Computed values

Within r2SCAN+rVV10, a Pd(110) (Fm3̄m)/YFeO₃(001) (Pnma) junction is found to have a minimum interfacial distance of 1.98 angstrom and an interface dipole potential of 0.431 eV.
Within r2SCAN+rVV10, Fd-3m TiW(110) [bcc (110)] on P-4m2 CdZnTe2(100) [zincblende (110)], fit 4 is found to have a minimum interfacial distance of 2.61 angstrom and an interface dipole potential of 0.574 eV.
a SrMg₂Sb₂(101̄1) (P3̄m1)/LiTaO₃(112̄0) (R3c) junction was studied in r2SCAN+rVV10, where its minimum interfacial distance equals 1.94 angstrom.
Within r2SCAN+rVV10, an Au(111) (Fm3̄m)/MgTiO₃(0001) (R3̄) junction is found to have a minimum interfacial distance of 2.85 angstrom and an interface dipole potential of 0.951 eV.
Within r2SCAN+rVV10, a W₂C(010) (Pbcn)/ZrS₃(001) (P2₁/m) junction is found to have a minimum interfacial distance of 2.25 angstrom and an interface dipole potential of -0.270 eV.
Within r2SCAN+rVV10, a MnGa(001) (P4/mmm)/Cr₂AlC(0001) (P6₃/mmc) junction is found to have a minimum interfacial distance of 2.38 angstrom.
a CrB(010) (Cmcm)/Pr₂O₂S(0001) (P3̄m1) junction, lattice match 3 was studied in r2SCAN+rVV10, where its minimum interfacial distance equals 1.98 angstrom and its interface dipole potential equals 1.33 eV.
a Rh(110) (Fm3̄m)/AlAs(110) (F4̄3m) junction, lattice match 2 was studied in r2SCAN+rVV10, where its minimum interfacial distance equals 2.31 angstrom and its interface dipole potential equals -0.177 eV.
a Pd₅B₂(100) (C2/c)/AlGaN₂(100) (Pmc2₁) [wurtzite (11-20)] junction was studied in r2SCAN+rVV10, where its minimum interfacial distance equals 1.45 angstrom and its interface dipole potential equals 0.297 eV.
a MgB₂(101̄1) (P6/mmm)/Zn₂SnO₄(100) (Imma) [spinel (110)] junction was studied in r2SCAN+rVV10, where its minimum interfacial distance equals 1.40 angstrom and its interface dipole potential equals -1.12 eV.
Within r2SCAN+rVV10, an Al(100) (Fm3̄m)/TmOI(001) (P4/nmm) junction is found to have a minimum interfacial distance of 3.82 angstrom and an interface dipole potential of 0.235 eV.
Within r2SCAN+rVV10, a Pt(111) (Fm3̄m)/RbYS₂(0001) (R3̄m) junction, lattice match 2 is found to have a minimum interfacial distance of 3.40 angstrom and an interface dipole potential of 3.85 eV.
Within r2SCAN+rVV10, P63/mmc Nb2GaC(0001) on 4H SiC(0001)A is found to have a minimum interfacial distance of 2.32 angstrom.
Within r2SCAN+rVV10, a ZrSi₂(001) (Cmcm)/AgScSe₂(101̄2) (P3̄m1) junction is found to have a minimum interfacial distance of 2.41 angstrom and an interface dipole potential of -0.0609 eV.
Within r2SCAN+rVV10, an Ir(111) (Fm3̄m)/AlAsO₄(0001) (P3₁21) junction is found to have a minimum interfacial distance of 2.09 angstrom and an interface dipole potential of 0.966 eV.
Within r2SCAN+rVV10, an Al(111) (Fm3̄m)/InNbO₄(110) (P2/c) junction is found to have a minimum interfacial distance of 1.86 angstrom and an interface dipole potential of 0.515 eV.